PBEsol gives La2Pd2GeAs (space group P-6m2, hexagonal) (remark: without LO-TO splitting) a maximum zone-center phonon frequency (no LO-TO splitting) of 216 1/cm.

r2SCAN predicts that ordered In0.5Al0.5S (space group C2/c, monoclinic) (lattice fixed to that of InAlSe2) (remark: without LO-TO splitting) has a maximum zone-center phonon frequency (no LO-TO splitting) of 476 1/cm.

r2SCAN gives HfSi5C6 (space group R3, rhombohedral) (remark: without LO-TO splitting) a maximum zone-center phonon frequency (no LO-TO splitting) of 890 1/cm.

PBEsol predicts that cubic perovskite BaMoO3 (space group Pm-3m, cubic) (uniaxial [111] strain of -3%) (remark: without LO-TO splitting) has a maximum zone-center phonon frequency (no LO-TO splitting) of 583 1/cm.